Simulation summary

compound	space group	system	method	remark	result
PdAuIn₂ intermetallic	#123	(110) facet, d_slab = 4.7 Å	HSE12	doubtful: the k-mesh, or the interpolation on it, may be too coarse	density of states within about 0.2 eV of the Fermi energy 0.203 states/eV per atom
niobium hemicarbide	#164	-	PET-OMat-S (machine-learned potential)	-	mean atomic volume 14.3 Å³/atom
Ti2InN	P63/mmc	-	SG4	-	density of states within about 0.4 eV of the Fermi energy 0.517 states/eV per atom
Au₂SnBi₂ intermetallic	#11	-	r²SCAN	-	theoretical E_gap 0.00 eV
Cu4Sb4Se3STe4	Pm	-	rev-vdW-DF2	-	density ρ 6.168 g/cc; nearest-neighbor distance averaged over all atoms 2.682 angstrom; a 7.201 angstrom; b 4.165 angstrom; length of lattice vector c 13.85 angstrom; conventional unit-cell parameter β 99.87 degrees
Ta2NiPtSi2	P-4m2	-	SCAN	doubtful: it includes the strain energy of another functional's geometry	TaPtSi–TaNiSi mixing energy (F-43m endmembers as reference) -13.83 meV/atom
Pd₂CuAl intermetallic	#139	(100) facet, d_slab = 10.0 Å	vdW-DF2	-	workfunction 4.60 eV
MnPSe₄	#12	-	rVV10	-	density of states within about 0.2 eV of the Fermi energy 0.249 states/eV per atom; DOS spin polarization near EF -7.31 %; largest on-site spin moment 2.588 μB
Ni4AlGe	Pmc21	Tl substituting for Al, 1 in 4	HSE06	-	density of states within about 0.4 eV of the Fermi energy 0.293 states/eV per atom
ZrMoSeTe₃	#156	neutral Zr-on-Mo antisite (Zr_Mo), 24 atoms per supercell, pure elements as reference	LDA	-	formation energy -1.38 eV
BaMgAg intermetallic	#139	neutral Ba vacancy defect (Vac_Ba), 30 atoms per supercell, pure elements as reference	r²SCAN	-	formation energy 1.64 eV
HfZrCGe	#187	neutral Zr vacancy defect (Vac_Zr), calculated in a cell of 32 atoms	optB88-vdW	-	density of states within about 0.4 eV of the Fermi energy 0.317 states/eV per atom
Ca₂Rh₃Pt intermetallic	#166	Ag dopant on a Rh site (Ag_Rh), 1 out of 12	HSE06	doubtful: it includes the strain energy of another functional's geometry	ΔE_sub 0.33 eV
HfIrPtNi intermetallic	#47	Ga dopant on a Pt site (Ga_Pt), 1 out of 8	r²SCAN	-	a 3.839 angstrom; b 3.844 angstrom; length of lattice vector c 4.003 angstrom; average nearest-neighbor distance at the 12-coordinate dopant site 2.747 angstrom; volume change per atom -0.239 %
Ca2Ag4Al5	Fmmm	neutral Ca interstitial, 33-atom cell	r2SCAN+D3(BJ)-ATM	-	density of states within about 0.4 eV of the Fermi energy 0.317 states/eV per atom
Fe₂GeSi (110) surface	#123	d_slab = 9.9 Å	PBEsol	-	nearest-neighbor distance averaged over all atoms 2.366 angstrom; film thickness t from the outermost nuclear positions 8.460 angstrom; shortest nearest-neighbor distance 2.332 angstrom